First-principles data

Task: estimate the HSE result for C₂H₇N₄NaO₂ (110) (Pnma) (terminated by 2 H (out of H₄N₄) over H, HO (out of NaCHO₂), C (out of CHN₂), half a plane of H, HN₂ (out of CHN₂), NaCO (out of NaCHO₂), H₂N₄ (out of H₄N₄) and H, from the bulk band edges).
Answer: CBM depth below vacuum 0.8 eV

Task: estimate the HSE result for ZnLaSbO(100) surface (No. 129) (outermost layer ZnLaSbO, subsurface ZnLaSbO, from the bulk band edges).
Answer: CBM depth below vacuum 2.9 eV

Q: What does HSE give for antifluorite potassium telluride(111) surface (outermost layer K, subsurface Te, from the bulk band edges)?
A: The CBM depth below vacuum is 1.0 eV.

Q: What does r²SCAN give for Ba<sub>2</sub>UO<sub>10</sub>P<sub>2</sub>(001) surface (No. 12) (outermost layer O, subsurface O and Ba, from the bulk band edges)?
A: The CBM depth below vacuum is 4.2 eV.

Q: What does r²SCAN give for PtNiCa<sub>2</sub>O<sub>6</sub>(20-1) surface (No. 12) (outermost layer a half layer of Ni, subsurface 2 O, from the bulk band edges)?
A: The CBM depth below vacuum is 4.5 eV.

Q: What does HSE give for ordered Al<sub>2</sub>CSe<sub>0.5</sub>S<sub>0.5</sub>(110) surface (No. 82) (outermost layer Al, subsurface CSe, from the bulk band edges)?
A: The CBM depth below vacuum is 4.0 eV.

Task: estimate the HSE result for the (010) surface of Ge2SiS4 (P21/c) (ending in S over 2 S, from the bulk band edges).
Answer: CBM depth below vacuum 3.4 eV

Q: What does HSE give for Ti<sub>3</sub>PbO<sub>7</sub>(100) surface (No. 11) (outermost layer a half layer of Pb, subsurface O, from the bulk band edges)?
A: The CBM depth below vacuum is 2.7 eV.

Task: estimate the r2SCAN+U result for the (10-11) surface of SrCoRuO6 (P312) (ending in 2 O over Co, from the bulk band edges).
Answer: CBM depth below vacuum 6.0 eV

Q: What does HSE give for RhSbS(210) surface (No. 198) (outermost layer S, subsurface S and 2 Rh, from the bulk band edges)?
A: The CBM depth below vacuum is 4.1 eV.

Q: What does r2SCAN+rVV10 give for vacancy-ordered double perovskite rubidium hexachloropalladate(331) surface (outermost layer 2 Cl, subsurface RbCl, from the bulk band edges)?
A: The CBM depth below vacuum is 6.1 eV.

Q: What does r²SCAN give for chalcopyrite magnesium silicon arsenide(101) surface (outermost layer a half layer of As, subsurface Mg, from the bulk band edges)?
A: The CBM depth below vacuum is 3.3 eV.